First-principles data

Ni₂Mo₃O₈ (P6₃mc, No. 186), substitutional niobium on the molybdenum site (Nb_{Mo}), 1 out of 6 by PBEsol (remark: doubtful: the moment doesn't fit the electron count, so bands are partly filled on this k-mesh) -> net spin magnetisation per cell 6.888 μB, maximum site-projected spin moment 1.447 μB
Mn₃Fe₂Co, (010)-oriented film, ca. 8 Å thick, in the ordered crystal's own setting, outermost Mn sites occupied by Ni by r2SCAN -> average DOS within approximately ±0.2 eV of the Fermi level 0.685 states/eV per atom, spin polarisation near the Fermi level -42.30 %, maximum site-projected spin moment 3.921 μB
Rh₂Pt (Pnma, No. 62), (100) facet, 10.8 Å thin film by AM05 (remark: doubtful: it includes the strain energy of another functional's geometry) -> surface energy per unit area 2.77 J m⁻²
ZrAuIn (P-62m, No. 189), (10-10) facet, 18.7 Å thin film by HSE06 (remark: doubtful: it includes the strain energy of another functional's geometry) -> surface energy per unit area 1.64 J m⁻²
Cu₂Bi₂HfO₄Se₂ (I4/mmm, No. 139) by mBJ -> theoretical band gap 1.10 eV
Fe₂PtNi (R-3m, No. 166) by MACE-MPA-0 (machine-learned potential) -> single-crystal elastic constant C44 61.66 GPa, Poisson's ratio (Hill) 0.337, polycrystalline longitudinal sound velocity 4.955 km/s, shear sound speed (polycrystalline) 2.455 km/s, θ_D from the mean sound velocity 348.3 K
BaInGe (P3m1, No. 156), neutral indium vacancy defect (v_{In}), supercell size: 27 atoms, reference: pure elements by r2SCAN -> formation energy 1.12 eV
InGaSe2 (Pmma), sheet, 1 layer by HSE06+D3 -> EA 3.85 eV